Calculated properties

Q: What does r2SCAN+rVV10 give for monoclinic chromium indium tin selenide CrIn$_{31}$Sn$_{16}$Se$_{16}$ in P2, no. 3 (remark: the magnetic order is undecided)?
A: The max. atomic moment is 3.37 μB, the μ_0M_s is 0.00 T, the spin polarization ratio at the Fermi energy (absolute value) is 0.00 % and the ferromagnetic stabilization energy relative to the lowest competing magnetic order is -3 meV per magnetic atom.